Simulation summary

- adsorbate-free Mo(110), reacted Sn(NMe2)4 (split into C4H12N2Sn (on Mo) and 2 × C2H6N (on Mo)), adsorption density 0.89 nm⁻²: r2SCAN on r2SCAN+rVV10 geometries (remark: other products may be lower) surface work function in the presence of the adsorbate 3.25 eV
- bare NiSi(010), in the setting Pnma, whose b is the shortest axis, reacted SiBr4 (split into Br3Si (on Ni and Si) and Br (on Si)), coverage 0.89 per nm²: r2SCAN on r2SCAN+rVV10 geometries (remark: the thin slab distorts; the surface is metastable, as it has a lower form; other products may be lower) surface work function in the presence of the adsorbate 4.87 eV
- Ru(0001), with a quarter layer of O in hcp hollows (2×2), adsorbed product of the step Ru(EtCp)2 → Ru(EtCp)* + EtCp*, coverage 0.99 per nm²: r2SCAN on r2SCAN+rVV10 geometries (remark: the product may have lower forms) surface work function in the presence of the adsorbate 3.52 eV
- clean (110) surface of RuAl, intact adsorbed N2O, adsorption density 1.00 nm⁻²: r2SCAN on r2SCAN+rVV10 geometries (remark: at best metastable, as a reacted form is lower) surface work function in the presence of the adsorbate 5.28 eV
- adsorbate-free Rh(111), reacted SiH2Cl2 (split into Cl2Si (on Rh) and 2 × H (on Rh)), adsorption density 1.01 nm⁻²: r2SCAN on r2SCAN+rVV10 geometries (remark: other products may be lower) surface work function in the presence of the adsorbate 5.22 eV
- adsorbate-free Ir(111), reacted InCl3 (split into Cl2In (on Ir) and Cl (on Ir)), adsorption density 0.98 nm⁻²: r2SCAN on r2SCAN+rVV10 geometries (remark: other products may be lower) surface work function in the presence of the adsorbate 5.86 eV
- clean (100) surface of TiN, intact adsorbed benzotriazole, adsorption density 0.86 nm⁻²: r2SCAN on r2SCAN+rVV10 geometries surface work function in the presence of the adsorbate 2.50 eV
- Si-terminated bare CoSi<sub>2</sub>(111) surface (outermost trilayer Si-Co-Si), reacted SiH(NMe2)3 (split into C6H18N3Si (on Co and Si) and H (on Co)), adsorption density 0.91 nm⁻²: r2SCAN on r2SCAN+rVV10 geometries (remark: other products may be lower) surface work function in the presence of the adsorbate 3.21 eV
- clean (110) surface of NiAl, reacted CO2 (split into O (on Al and Ni) and CO (on Ni)), adsorption density 1.08 nm⁻²: r2SCAN on r2SCAN+rVV10 geometries (remark: other products may be lower) surface work function in the presence of the adsorbate 4.98 eV
- bare Co(0001), reacted MgCp2 (split into C5H5Mg (on Co) and C5H5 (on Co)), coverage 1.19 per nm²: r2SCAN on r2SCAN+rVV10 geometries (remark: other products may be lower) surface work function in the presence of the adsorbate 4.24 eV
- bare W(110), adsorbed product of the step Ru(dmbd)(CO)3 → Ru(dmbd)(CO)2* + CO* (dmbd = 2,3-dimethylbutadiene), coverage 0.88 per nm²: r2SCAN on r2SCAN+rVV10 geometries (remark: the product may have lower forms) surface work function in the presence of the adsorbate 4.33 eV
- pristine C54 TiSi<sub>2</sub>(001), intact adsorbed iPrOH, adsorption density 0.64 nm⁻²: r2SCAN on r2SCAN+rVV10 geometries (remark: the thin slab distorts; the surface is metastable, as it has a lower form) surface work function in the presence of the adsorbate 3.12 eV
- adsorbate-free Cu(111), intact adsorbed SiMe3(NMe2), adsorption density 1.14 nm⁻²: r2SCAN on r2SCAN+rVV10 geometries surface work function in the presence of the adsorbate 3.53 eV
- bare Al(111), intact adsorbed ZnEt2, coverage 0.91 per nm²: r2SCAN on r2SCAN+rVV10 geometries (remark: at best metastable, as a reacted form is lower) surface work function in the presence of the adsorbate 4.08 eV